Calculated properties

r2SCAN+D3(BJ) predicts that Mg2SeTe (P3m1) has a lowest optical phonon at the zone centre (negative if imaginary) of 49.59 cm⁻¹, a mean electronic relative permittivity of 4.670, a long-wavelength refractive index (mean over directions) of 2.161 and a birefringence (extraordinary less ordinary index) of 0.024. vdW-DF-C09 predicts that BaTaP₂ (R-3m, #166) has a lowest optical phonon at the zone centre (negative if imaginary) of 80.48 cm⁻¹. PBEsol predicts that TaNbMo2 (P4/mmm) has a lowest optical phonon at the zone centre (negative if imaginary) of 119.2 cm⁻¹, a resistivity from phonons at 300 K (in the basal plane) of 4.368 μΩ cm, a resistivity from phonons at 300 K (along c) of 4.515 μΩ cm, an electron-phonon coupling constant λ of 0.266 and an electrons' mean free path at 300 K of 16.01 nm. HSE06 predicts that KCuO (I4/mmm, #139) has a lowest optical phonon at the zone centre (negative if imaginary) of 63.24 cm⁻¹. PET-MAD-S 1.6 (machine-learned potential) gives LaPt₄Zn (P-6m2, #187) a lowest optical phonon at the zone centre (negative if imaginary) of 41.02 cm⁻¹. r²SCAN gives Ta₈NiSi₃ (P422, #89) a lowest optical phonon at the zone centre (negative if imaginary) of 105.9 cm⁻¹. HSE06 gives SrCdBiF (P4/nmm, #129) (+1% uniaxial strain along [110]) a lowest optical phonon at the zone centre (negative if imaginary) of 46.77 cm⁻¹. PBEsol predicts that Rb2FeBr4 (I4/mmm) (remark: not the ground state) has a lowest optical phonon at the zone centre (negative if imaginary) of 19.39 cm⁻¹. LDA gives MnRu₂Bi (Fm-3m, #225) a lowest optical phonon at the zone centre (negative if imaginary) of 165.2 cm⁻¹. HISS gives cobalt monoboride (Pnma, #62) (-1.6% biaxial strain in the (001) plane) a lowest optical phonon at the zone centre (negative if imaginary) of 209.3 cm⁻¹. PET-OMat-S (machine-learned potential) gives TaMo₂CN₂ (Cm, #8) a lowest optical phonon at the zone centre (negative if imaginary) of 194.6 cm⁻¹. PBEsol predicts that EuZnSi (P6₃/mmc, #194) has a lowest optical phonon at the zone centre (negative if imaginary) of 90.13 cm⁻¹. r2SCAN+D3(BJ)-ATM gives RbLi2YCl6 (R-3) a lowest optical phonon at the zone centre (negative if imaginary) of 50.02 cm⁻¹, a mean electronic relative permittivity of 2.432, a long-wavelength refractive index (mean over directions) of 1.560 and a birefringence (extraordinary less ordinary index) of -0.086. PBEsol gives In₃AlP₂As₂ (P3m1, #156) (-1.5% uniaxial strain along [1-100]) a lowest optical phonon at the zone centre (negative if imaginary) of 35.29 cm⁻¹. PET-OMAD-S (machine-learned potential) gives Sc₂ZnAl (P4/mmm, #123) (+3% biaxial strain in the (110) plane) a lowest optical phonon at the zone centre (negative if imaginary) of 142.8 cm⁻¹. PBEsol predicts that In₃GaP₃As (Pm, #6) (-2.25% biaxial strain in the (001) plane, other dimensions held) has a lowest optical phonon at the zone centre (negative if imaginary) of 47.87 cm⁻¹.